Computed values

- triclinic C$_{6}$H$_{6}$Cl$_{2}$CuN$_{4}$ in P-1: r2SCAN+rVV10 site moments (Cu) 0.59 μB
- tetragonal AgPdBaGe$_{2}$ in I-4m2: r2SCAN bulk modulus 73 GPa
- trigonal GdLi$_{3}$As$_{2}$ in P-3m1: r2SCAN electron mass (in the ab plane) 0.30 m_e, electron mass (along c) 0.76 m_e
- monoclinic NiTi$_{2}$As in P2$_{1}$/m: r2SCAN absorption of a small sphere in water (400 to 700 nm) 13 μm²/μm³, absorption of a small sphere in water (700 to 1350 nm) 5.7 μm²/μm³
- 2H-TaLiSe$_{2}$: r2SCAN bulk over shear modulus 1.43, longitudinal sound speed 4.28 km/s, transverse sound speed 2.57 km/s, mean sound speed 2.85 km/s, Debye temperature 323 K, minimum lattice thermal conductivity 0.76 W/(m K)
- Co2Rh3Pt4 in C2/m: r2SCAN states at the Fermi level per eV per atom of its element (Co 3d) 0.88, states at the Fermi level per eV per atom of its element (Rh 4d) 1.06, states at the Fermi level per eV per atom of its element (Pt 5d) 0.62
- rhombohedral Zn$_{4}$Au$_{2}$Mg in R-3m: r2SCAN interband ε2 (3 eV) 12, interband ε2 (5 eV) 3.4
- orthorhombic Co$_{6}$Ge$_{2}$Si in Amm2: r2SCAN states at the Fermi level 0.44 per eV per atom
- rhombohedral Mo$_{6}$Ta in R-3: r2SCAN field gradient Vzz (Ta) 2.93 ×10²¹ V/m², field gradient's asymmetry (Ta) 0.00, quadrupole coupling size (Ta) 225 MHz, highest NQR line (Ta) 48.2 MHz, field gradient Vzz (Mo) -1.04 ×10²¹ V/m², field gradient's asymmetry (Mo) 0.21
- orthorhombic Bi$_{2}$La$_{4}$PS in Imma: r2SCAN+rVV10 states at Fermi level with spin-orbit coupling 0.38 per eV per atom
- ErPdPb in P-62m: r2SCAN nearest neighbours (Pd–Pb) 2.83 Å, nearest neighbours (Er–Pd) 3.05 Å
- tetragonal NbTlRb$_{2}$S$_{4}$ in I-4: r2SCAN with spin–orbit coupling valence spin splitting 0.00 meV, conduction spin splitting 4 meV, conduction spin splitting coefficient α 0.14 eV Å
- monoclinic CuAgCsCl$_{4}$ in P2$_{1}$/m: r2SCAN+U+rVV10 field gradient Vzz (Cs) -3.05 ×10²¹ V/m², field gradient's asymmetry (Cs) 0.32, quadrupole coupling size (Cs) 0.253 MHz, highest NQR line (Cs) 0.054 MHz, field gradient Vzz (Ag) 4.54 ×10²¹ V/m², field gradient's asymmetry (Ag) 0.43
- HgBeTe2 in Cm: r2SCAN+rVV10 electrons per atom (filled shells, Hg 5d) 10, band centre from the valence band top (filled shells, Hg 5d) -7.22 eV, electrons per atom (filled shells, Te 5s) 1.7, band centre from the valence band top (filled shells, Te 5s) -11.59 eV, electrons per atom (filled shells, Te 5p) 4.5, band centre from the valence band top (filled shells, Te 5p) -2.88 eV
- Sr2FeTeO6 in P-1: r2SCAN+U mean spins with what they induce (Fe) 4 μB
- orthorhombic CoHf$_{3}$N in Cmcm: r2SCAN quadrupole coupling size (N) 0.260 MHz, highest NQR line (N) 0.229 MHz